Simulation summary

Crystal; Symmetry; Case; Theory; Defect formation energy at the valence band maximum (q = +1) [eV]; Defect formation energy at the valence band maximum (q = 0) [eV]
SnGe7Te8; R3m; As on Ge's site, site 9b at 0.17 0.83 0.33, in the growth that favours it most; r2SCAN+rVV10 with HSE06 band edges; 0.50; 0.90